{"formula": "YNi4Ge", "sg": "Cmmm", "case": "(010) surface", "xc": "RPBE", "adsorption energy of intact N2 (RPBE) [eV]": -0.19}
{"formula": "ThNi2Ge2 (103) surface", "sg": "I4/mmm", "xc": "RPBE", "adsorption energy of intact N2 (RPBE) [eV]": -0.15}
{"formula": "Mn2Fe7Si3 (11-20) surface", "sg": "P-3m1", "xc": "RPBE", "adsorption energy of intact N2 (RPBE) [eV]": -0.53}
{"formula": "Ba32Ga12O (001) surface", "sg": "P-1", "xc": "RPBE", "adsorption energy of intact N2 (RPBE) [eV]": -1.01}
{"formula": "ThRu2Si (010) surface", "sg": "Cmcm", "xc": "RPBE", "adsorption energy of intact N2 (RPBE) [eV]": -0.86}
{"formula": "ZrNb7In20 (011) surface", "sg": "Pmm2", "xc": "RPBE", "adsorption energy of intact N2 (RPBE) [eV]": -1.29}
{"formula": "Mg4Ni4RuRh3In4 (110) surface", "sg": "P-43m", "xc": "RPBE", "adsorption energy of intact N2 (RPBE) [eV]": -0.82}
{"formula": "Co2CrGe Heusler alloy (110) surface", "xc": "RPBE", "adsorption energy of intact N2 (RPBE) [eV]": -0.42}
{"formula": "Tc3Co (0001) surface", "sg": "P6_3/mmc", "xc": "RPBE", "adsorption energy of intact N2 (RPBE) [eV]": -0.46}
{"formula": "Sc4Os7Ge6", "sg": "Im-3m", "case": "(211) surface", "xc": "RPBE", "adsorption energy of intact N2 (RPBE) [eV]": -0.62}
{"formula": "Sc2Ni2In (201) surface", "sg": "P4/mbm", "xc": "RPBE", "adsorption energy of intact N2 (RPBE) [eV]": -0.24}
{"formula": "KCo2P2 (001) surface", "sg": "I4/mmm", "xc": "RPBE", "adsorption energy of intact N2 (RPBE) [eV]": -0.14}